DFT results

crystal & system & method & remark & silicon–hydrogen bond length [Å] & min. Si-N bond distance [Å] & largest bonded Si–N distance [Å] & height h above the top non-H atom of the adsorbate-free slab [Å] \\
\hline
amorphous Al$_2$O$_3$ with a surface OH density of 7.2 nm⁻² & Si atom (bonded to 2 H and 2 N) of intact adsorbed SiH2(NMe2)2, adsorbate coverage of 0.90 per nm² & r2SCAN+rVV10 & one small patch, and a learned potential made the glass; the surface is metastable, as it has a lower form & 1.47 & 1.71 & 1.81 & 0.3 \\